| compound | space group | system | functional | result |
|---|---|---|---|---|
| BaSr2O3 | Cmcm, no. 63 | - | r2SCAN+D3(BJ) | V/N 17.9 Å3/atom |
| Mg3STe2 | Imm2, no. 44 | - | GGA-PBEsol | computed band gap Eg 1.90 eV |
| GaB2P3 | P3m1, no. 156 | - | LDA | formation energy from the elements -0.21 eV per atom |
| ordered W0.5Mo0.5Se1.5Te0.5 | P3m1, no. 156 | - | r2SCAN+D3(BJ) | V/N 21.6 Å3/atom |
| ZrPd3 | Pm-3m, no. 221 | on the lattice of TiPd3 | optB86b-vdW | density of states within about 0.2 eV of the Fermi energy 0.303 states/eV per atom; avg. Fermi velocity vF 3.085 10⁵ m/s |
| AlBP2 | P3m1, no. 156 | +1.5% uniaxial strain along [1-100], other dimensions held | HSE06 | computed min. direct gap 1.959 eV |
| WNiP | P-62m | - | PBEsol+DMFT | computed band gap Eg 0.00 eV |
| Mg3Ca | Pm-3m, no. 221 | on the lattice of Mg3Y | HSE06 | lowest zone-center optical phonon frequency (negative if imaginary) 153.5 cm^-1 |
| Mg2ZrO4 | C2/m, no. 12 | - | OFR2 | computed band gap Eg 3.98 eV |
| Sc2HfN3 | Immm, no. 71 | - | GGA-PBEsol | bulk resistivity at room temperature 9.4 μΩ·cm |
| ZrRuZn2 | P4/mmm, no. 123 | on the lattice of ZrRuAu2 | vdW-DF-cx | density of states within about 0.2 eV of the Fermi energy 0.698 states/eV per atom |
| KNaBaSn | F-43m, no. 216 | - | r2SCAN+D3(BJ) | V/N 34.9 Å3/atom |